DFT results

Random substitution of iridium by argon in Ir (#225) (5.8 per 100 lattice sites) was studied in PBEsol, where its shortest distance from Ar to the nearest Ar equals 2.52 Å, its shortest distance from Ar to the nearest Ir equals 2.64 Å and its shortest distance from Ir to the nearest Ir equals 2.54 Å.